| crystal | space group | theory | remark | formation energy referenced to the F$\bar{4}$3m phases of HgS and PbS [meV per atom] |
|---|---|---|---|---|
| HgPb$_3$S$_4$ | P$\bar{4}$3m, No. 215 | LDA | doubtful: the cell and its end members may not have kept one structure | 26.33 |